## gaseous AlF(OH)⁻, singlet, anion of: fluoro(hydroxo)aluminium
ωB97X-D3(BJ) results
r(Al-F): 1.730 Å
r(Al-O): 1.786 Å
F–Al–O angle: 101 degrees

## alpha-quartz silica (P3_221, #154), complex of Cu in an interstitial position and C substituting for O, charge 0, spin 1/2, about C1 symmetry, nucleus: O with 2 Si at 1.60 to 1.63 Å, 2.77 Å from the atom with the most spin
HSE06 results
local p-channel spin population (PAW-sphere projection): 0.016 electrons

## gas-phase reaction GeH2(OMe2) → GeH2 + Me2O
r²SCAN-D4//PBE0-D3(BJ) results
remark: not checked against measurements
BDE at 298 K: 76.3 kJ/mol

## gas-phase ion-pair formation e⁻ + Mo(CO)3(PMe3) → Mo(CO)3⁻ + PMe3⁺ + e⁻
r²SCAN-D4//ωB97X-D3(BJ) results
remark: not checked against measurements
0 K thermochemical threshold energy: 7.96 eV

## Mg substituting for Al at the Σ5 (310)[001] symmetric tilt grain boundary in CsCl-type NiAl, one solute atom per 0.78 nm²
r²SCAN results
remark: not checked against measurements; the host has moments that may be an artifact
Δ(2γ_int) per solute atom in the Rice-Wang model, solute in the as-cleaved position (negative = embrittling): -0.01 eV
ΔW_sep (solute at its as-cleaved surface site): 0.00 J m-2
FS segregation energy of the solute from a substitutional site in bulk NiAl, solute remaining at the site exposed by cleavage (negative = bound): -0.40 eV

## Pt2Al3 (P-3m1), jump of one host Pt atom into a neighboring Pt vacancy, 4.21 Å jump with fractional vector 1, 1, 0
PBEsol + a wind-force scattering model results
remark: the same calculation in r2SCAN missed its lab check; its sign is often wrong in transition metals; the jump passes through an intermediate minimum
electromigration wind-force coefficient K, Z*_wind × ρ, with j parallel to the jump vector (negative = force in the direction of electron flow): -469 μΩ-cm

## a-InGaZnO (In:Ga:Zn = 2:3:1), In atom (neighbours O at 2.10, 2.11, 2.17, 2.18, 2.22 and 2.49 Å; nearest metal Ga at 2.99 Å), defect-free, quenched sample 1
r²SCAN ΔSCF results
remark: not checked against measurements; a learned potential made the glass
XPS chemical shift ΔEb of the In 3d level relative to its mean in the defect-free film: 0.14 eV

## CoSi2 (cobalt disilicide) (Fm-3m, #225), Ag substituting for Co
RPBE on r²SCAN geometries results
remark: not checked against measurements
Ag impurity formation energy, referenced to bulk Ag and bulk Co: 2.85 eV

## 3C-silicon carbide, H in an interstitial position, 3C polytype, charge -1, Td symmetry, local vibrational mode: the only one, 3-fold degenerate
r²SCAN results
change in harmonic wavenumber upon deuteration at the defect's H site: -377.8 cm^-1
harmonic isotopic frequency ratio ω_H/ωD (D substituted for the H atom of the defect): 1.354

## a-InGaZnO (In:Ga:Zn = 1:3:2), O atom (bonded to 1 In, 2 Ga and 1 Zn at 1.89 to 2.30 Å), defect-free, quenched sample 7
HSE06 on r²SCAN geometries results
remark: such values missed their lab check; a learned potential made the glass; the sign means little, as η is near 1
¹⁷O quadrupole coupling C_Q (eQV_zz/h): 1.76 MHz

## IrSi (iridium monosilicide) (Pnma, #62)
PBEsol on rescaled r²SCAN geometries results
remark: not checked against measurements
area-normalised bulk conductance in the ballistic limit ([001] direction, 300 K): 0.330 ×10¹⁵ S/m²

## adsorbed Si atom on γ-TiAl(110) with Al termination
RPBE//rev-vdW-DF2 results
remark: the same calculation in rev-vdW-DF2 missed its lab check
formation energy referenced to gas-phase SiH4 and H2: -0.01 eV

## TiO2 in the anatase structure with Ti-site substitution of 1 Ge per 16 f.u., stress-free, space group P-4m2, the ideal anatase cell's axes a ≤ b, single domain at 0 K and fixed strain
r²SCAN+rVV10 with PBEsol's Born charges and ε∞ results
remark: this method missed its lab check
dielectric constant along b between fields of ±1 MV/cm: 49.5
change in polarization along b on applying 1 MV/cm: 4.29 μC cm⁻²
b-axis energy storage density (ESD) at 1 MV/cm: 2.15 J/cm³

## the gas-phase dissociation SiMe3(OH)⁺ → SiMe3⁺ + OH
ωB97M-V//ωB97X-D3(BJ) results
remark: not checked against measurements
dissociation energy at 0 K: 2.35 eV

## the reaction Ru(acac)2(CO)* → Ru(acac)(CO)* + acac* on Ru(10-15), acac: acetylacetonate
r²SCAN+rVV10//rev-vdW-DF2 results
remark: the same calculation in rev-vdW-DF2 missed its lab check; the barrier may be far too high, as the path may not begin at the reactant's lowest pose; no saddle, and the path may rise further
barrier along the proposed path, relative to the adsorbed reactant: 0.29 eV

## gaseous iodine pentafluoride (IF5), F atom (bonded to I; F-I 1.89 Å; one of 4 alike), isolated molecule
RPBE ΔSCF on r²SCAN+rVV10 geometries results
F 1s XPS binding energy on the vacuum scale with single-line experimental calibration: 692.62 eV
F 1s core-electron binding energy shift (ΔCEBE) relative to F bound to H in an isolated HF molecule: -1.69 eV

## amorphous InGaZnO4 of low density (5.24 g/cm³), O atom (bonded to 1 In, 1 Ga and 1 Zn; 3.64 Å from the defect) at an O vacancy (charge +2; the missing O was bonded to 2 In and 2 Zn; nearest metals Zn at 2.3 Å, In at 2.5 Å, Zn at 3.1 Å, Ga at 3.3 Å and In at 3.3 Å)
LAK on r²SCAN geometries results
remark: such values missed their lab check; a learned potential made the glass
¹⁷O quadrupole coupling C_Q (eQV_zz/h): 5.77 MHz

## wurtzite-structure ZnO containing 8.33 at.% lithium and 8.33 at.% indium relative to total cations, stress-free, one quasi-random Zn40Li4In4O48 cell, lowest unconstrained path found for polarization reversal in 48 formula units
GGA-PBEsol results
remark: not checked against measurements
polarization reversal barrier: 46.7 meV per formula unit

## bare tetragonal SrTiO3(001), TiO2-ended, surface Ti atom (bonded to 5 O; 0.1 Å below the surface's top heavy atom; one of 8 alike)
r²SCAN+rVV10 results
remark: the real surface's full reconstruction is left out
length of the shortest titanium–oxygen bond: 1.85 Å
longest Ti–O bond: 2.05 Å

## lone rhodium atom on a free-standing one-layer 1H-NbS2 membrane with one missing S atom in the top face
RPBE on rev-vdW-DF2 geometries results
remark: not checked against measurements
energy barrier for passing through the monolayer from its lowest-energy site: 1.54 eV

## BN (F-43m), O on N's site, charge +1, no free-carrier scattering, 1e20 defects/cm³
r²SCAN + T-matrix and Boltzmann transport results
remark: this method missed its lab check on dopants that give free carriers; the defect's scattering is probably a little low
mean phonon relaxation rate due to defect scattering at 3 THz: 0.018 ns⁻¹
mean phonon relaxation rate due to defect scattering at 4 THz: 0.062 ns⁻¹
mean phonon relaxation rate due to defect scattering at 6 THz: 0.36 ns⁻¹
mean phonon relaxation rate due to defect scattering at 8 THz: 1.3 ns⁻¹
mean phonon relaxation rate due to defect scattering at 12 THz: 12 ns⁻¹
mean phonon relaxation rate due to defect scattering at 16 THz: 73 ns⁻¹

## corundum (alumina), C substituting for O, charge -1, spin 1/2, about C2 symmetry, nucleus: Al with 5 O at 1.87 to 2.10 Å and 1 C at 1.96 Å, 1.96 Å from the atom with the most spin, mean of 2 alike
r²SCAN on HSE06 geometries results
²⁷Al quadrupolar coupling constant: -11.6 MHz
atomic spin population (Voronoi partitioning): 0.028 electrons

## coherently strained Ru film on bare ZrN(100)
r²SCAN+rVV10 results
biaxial misfit strain relative to bcc (100) at equal atomic volume (tensile positive): 8.2 %

## pristine W(110), C atom (in C2H5Zn; bonded to 2 H, C and Zn) of reacted ZnEt2 (split into C2H5Zn (on W) and C2H5 (on W)), coverage 0.88 per nm²
RPBE ΔSCF on r²SCAN+rVV10 geometries results
remark: not checked against measurements; other products may be lower
core-level C 1s binding-energy shift (relative to C bonded to 2 H, C and Zn in gaseous ZnEt2, after adding the adsorbate-free surface's work function): -1.51 eV